First-principles data

[HSE06 + SOC] GaAs/In0.4375Al0.1875Ga0.375P heterojunction, pseudomorphic on GaAs(110): conduction-band edge of In0.4375Al0.1875Ga0.375P above that of GaAs = 0.296 eV, valence-band edge of GaAs above that of In0.4375Al0.1875Ga0.375P = 0.584 eV, calculated energy gap of GaAs = 1.304 eV, calculated energy gap of In0.4375Al0.1875Ga0.375P = 2.184 eV
[HSE06 + SOC] In0.1875Ga0.8125As0.8125Sb0.1875/GaAs0.5625Sb0.4375 on InP(001): conduction-band edge of GaAs0.5625Sb0.4375 above that of In0.1875Ga0.8125As0.8125Sb0.1875 = 0.266 eV, valence-band edge of In0.1875Ga0.8125As0.8125Sb0.1875 above that of GaAs0.5625Sb0.4375 = -0.151 eV, calculated energy gap of In0.1875Ga0.8125As0.8125Sb0.1875 = 0.575 eV, calculated energy gap of GaAs0.5625Sb0.4375 = 0.690 eV
[HSE06 + SOC] Cd0.875Mg0.125Se/InAs on InAs(110) (remark: this method failed a lab check: barrier for electrons): conduction-band edge of InAs above that of Cd0.875Mg0.125Se = -0.428 eV
[HSE06 + SOC] Si0.90625Ge0.09375/Si0.6875Ge0.3125 on Si(110): conduction-band edge of Si0.6875Ge0.3125 above that of Si0.90625Ge0.09375 = 0.043 eV, valence-band edge of Si0.90625Ge0.09375 above that of Si0.6875Ge0.3125 = -0.235 eV, calculated energy gap of Si0.90625Ge0.09375 = 1.039 eV, calculated energy gap of Si0.6875Ge0.3125 = 0.848 eV